Simulation summary

Task: estimate the r2SCAN on r2SCAN+rVV10 geometries result for a surface Ru atom (bonded to 2 H and 9 Ru, and to Mo of the adsorbate; 0.7 Å above the adsorbate-free surface's top heavy atom) beside reacted Mo(NMe2)4 (turned into C8H25MoN4 (with H from the slab, on Ru)) on H_fcc/Ru(0001) at θ_H = 1 (at a coverage of 0.99/nm²) (remark: other products may be lower).
Answer: initial-state Bader charge of Ru (no core hole) -0.05 e and Bader atomic charge q(Ru) in the core-hole final state, hole charge counted -0.33 e

Task: estimate the r2SCAN on r2SCAN+rVV10 geometries result for a surface Ru atom (bonded to 6 Al and 4 Ru, and to Cl of the adsorbate; 0.1 Å above the adsorbate-free surface's top heavy atom) beside intact adsorbed SiMe3Cl on bare (110) face of RuAl (at a coverage of 1.00/nm²) (remark: at best metastable, as a reacted form is lower).
Answer: initial-state Bader charge of Ru (no core hole) -1.59 e and Bader atomic charge q(Ru) in the core-hole final state, hole charge counted -1.44 e

Task: estimate the r²SCAN result for vacancy-assisted Ru migration in hexagonal vanadium(III) nitride (VN) in P-6m2 (substitutional on the N site, paired with V_N).
Answer: Bader charge on Ru in the most stable configuration -0.48 e, magnetic moment of the ruthenium atom in the minimum-energy configuration 0.0 μ_B, ground-state relaxation volume 11.4 Å3, minimum Ru-V distance in the ground state 2.22 Å and minimum Ru-N distance in the ground state 2.27 Å

Task: estimate the r2SCAN on r2SCAN+rVV10 geometries result for a Ru atom (in O4Ru; bonded to 4 O, and to 2 Mo of the surface) of reacted RuO4 (split into O3Ru (on Mo) and O (on Mo)) on Mo(110), with half a layer of O in threefold hollows (2×1) (coverage 0.89 per nm²) (remark: other products may be lower).
Answer: initial-state Bader charge of Ru (no core hole) 1.21 e, Bader atomic charge q(Ru) in the core-hole final state, hole charge counted 0.85 e and extra electrons in the adsorbate's Bader volumes with the core hole relative to the ground state (overestimate of charge transfer) 1.12

Q: What does r²SCAN give for interstitial Ru (Ru_i) diffusion in cubic wolfram (W) in Pm-3n?
A: The Bader atomic charge of ruthenium in the transition-state configuration is -1.01 e, the Ru magnetic moment at the saddle point is 0.0 μ_B, the saddle-point relaxation volume is 21.1 Å3 and the nearest ruthenium-tungsten distance at the transition state is 2.18 Å.

Task: estimate the r²SCAN result for ruthenium interstitial in amorphous Ta2N (starting positions at the largest voids, after relaxation, mean over sites) (remark: a learned potential made the glass).
Answer: atoms-in-molecules (AIM) charge on Ru at the saddle of the easiest diffusion jump -0.94 e, Bader volume of Ru at the transition state of the easiest hop 19.7 Å3, local magnetic moment of Ru at the transition state of the lowest-barrier jump 0.0 μ_B and nearest-neighbor distance of Ru at the saddle point of the lowest-barrier hop 2.23 Å

Task: estimate the r2SCAN on r2SCAN+rVV10 geometries result for a Ru atom (in O3Ru; bonded to 3 O, and to 2 Cu of the surface) of the adsorbed product of the step RuO4 → RuO3* + O* on bare Cu(111) (coverage 1.14 per nm²) (remark: the product may have lower forms).
Answer: initial-state Bader charge of Ru (no core hole) 1.26 e, Bader atomic charge q(Ru) in the core-hole final state, hole charge counted 0.88 e and extra electrons in the adsorbate's Bader volumes with the core hole relative to the ground state (overestimate of charge transfer) 1.15

Task: estimate the r²SCAN result for ruthenium interstitial in amorphous TaB2 (starting positions at the largest voids, after relaxation, mean over sites) (remark: a learned potential made the glass).
Answer: Bader charge of Ru at rest -0.32 e, volume of the Bader basin of Ru at its resting site 13.9 Å3, magnetic moment of Ru at its equilibrium site 0.0 μ_B and nearest-neighbour distance from Ru at its equilibrium position 2.08 Å

Task: estimate the r2SCAN on r2SCAN+rVV10 geometries result for a Ru atom (in O4Ru; bonded to 4 O) of reacted RuO4 (turned into CH3O4Ru (with CH3 from the slab, on Si)) on amorphous SiO2 with 2.1 OSiMe3 and 2.1 OH per nm² (coverage 0.69 per nm²) (remark: one small patch, and a learned potential made the glass; the surface is metastable, as it has a lower form; other products may be lower).
Answer: initial-state Bader charge of Ru (no core hole) 1.91 e

Q: What does r2SCAN on r2SCAN+rVV10 geometries give for a Ru atom (in C10H9Ru; bonded to 10 C, and to Pt of the surface) of the adsorbed product of the step RuCp2 → C10H9Ru* + H* (RuCp2 dissociates at a C-H bond of a ring) on bare Pt(111) slab (at a coverage of 0.94/nm²) (remark: the program warned about the relaxation's electronic state; the product may have lower forms)?
A: The initial-state Bader charge of Ru (no core hole) is 0.66 e, the Bader atomic charge q(Ru) in the core-hole final state, hole charge counted is 0.38 e and the extra electrons in the adsorbate's Bader volumes with the core hole relative to the ground state (overestimate of charge transfer) is 0.82.

Q: What does r²SCAN give for an interstitial Ru atom in amorphous SiOC with 9% C and no H (0 charge state, average over supercells) (remark: the glass is a bond-switching model)?
A: The Bader charge of Ru at the start of migration is -0.15 e, the net spin moment at the initial site of the migration path is 0 μ_B, the NN distance of Ru (initial state, IS, of the migration path) is 2.05 Å and the elastic strain energy of the glass network at the start of migration is 4.78 eV.

Q: What does r²SCAN give for a Ru-for-Zr substitution (Ru_Zr) in hexagonal zirconium boride (ZrB2) in P6/mmm?
A: The Bader charge on Ru is 0.20 e, the atomic magnetic moment of ruthenium is 0.0 μ_B, the relaxation volume is -5.1 Å3, the closest Ru-B contact is 2.53 Å and the closest Ru-Zr contact is 3.15 Å.

Q: What does r2SCAN+rVV10 give for one Ru atom on a free-standing 1H-WSe2 sheet with an O impurity on one Se site of the upper surface (adatom binding site reached from the lower side)?
A: The Bader charge of Ru is 0.20 e, the Hirshfeld moment on Ru is 1.44 μ_B, the net spin magnetization is 2 μ_B, the shortest ruthenium–selenium distance is 2.35 Å and the shortest ruthenium–tungsten distance is 2.75 Å.

Task: estimate the r²SCAN result for Ru migration by the vacancy mechanism in Al3Sc in Pm-3m (on Al's site, paired with a vacancy of Al).
Answer: Bader charge on Ru in the most stable configuration -2.50 e, magnetic moment of the ruthenium atom in the minimum-energy configuration 0.0 μ_B, ground-state relaxation volume -4.0 Å3, minimum Ru-Al distance in the ground state 2.73 Å and minimum Ru-Sc distance in the ground state 2.86 Å

Q: What does r²SCAN give for ruthenium interstitial in amorphous Al2SiO5 (defect charge 0, energetically preferred site of each cell, arithmetic mean over cells) (remark: a learned potential made the glass)?
A: The Bader charge of Ru is 0.14 e and the net spin magnetization is 0 μ_B.